DFT results

| compound | method | remark | interlayer hopping barrier E_a, upper step edge → lower terrace [eV] | interlayer diffusion barrier by the exchange (push-out) mechanism, from the upper step edge [eV] | Ehrlich–Schwoebel barrier for exchange (step-descent saddle energy minus terrace saddle energy) [eV] |
|---|---|---|---|---|---|
| a single Al adatom at a B step (with a triangular microfacet) of Ru(0001) | r²SCAN+rVV10 | this method missed its lab check on barriers; the program warned about an electronic state; the slab's magnetism may be an artefact | 0.628 | 0.594 | 0.551 |